First-principles data

formula; case; method; remark; result
amorphous In-Ga-Zn oxide (In:Ga:Zn = 1:3:2); "Ga atom (neighbours O at 1.83, 1.85 and 1.86 Å; nearest metal Ga at 3.02 Å; 1.81 Å from the defect) at an O vacancy (charge +1; the missing O was bonded to 2 Ga and 1 Zn; nearest metals Ga at 1.8 Å, Ga at 1.9 Å, Zn at 2.7 Å, Ga at 3.5 Å and Zn at 3.6 Å)"; LAK on r²SCAN geometries; "a learned potential made the glass; this form is never the stable one in HSE06"; "s-orbital spin population in the atom's PAW sphere 0.042 electrons; l = 1 projected spin population in the atom's PAW augmentation sphere 0.071 electrons; l = 2 spin population in the atom's PAW augmentation sphere 0.011 electrons"
amorphous InGaZnO4 of low density (4.75 g/cm³); "O atom (neighbours Zn at 2.10 Å (which has 4 O), In at 2.15 Å (5 O), In at 2.16 Å (3 O), In at 2.36 Å (6 O); 2.87 Å from the defect) at an O vacancy (charge +1; the missing O was bonded to 2 In and 1 Zn; nearest metals In at 2.0 Å, In at 2.5 Å, Zn at 2.7 Å, Ga at 3.3 Å and In at 3.6 Å)"; HSE06 on r²SCAN geometries; "a learned potential made the glass; this form is never the stable one in HSE06"; "s-orbital spin population in the atom's PAW sphere 0.007 electrons; l = 1 projected spin population in the atom's PAW augmentation sphere 0.069 electrons"